Calculated properties

According to PET-MAD-S 1.6 (machine-learned potential), TlZnInCl6 (space group P312) has an elastic constant C44 of 7.31 GPa, a Poisson's ratio (Hill average) of 0.330, a longitudinal speed of sound in a polycrystal of 2.946 km/s, a transverse speed of sound in a polycrystal of 1.484 km/s and an elastic Debye temperature of 161.0 K.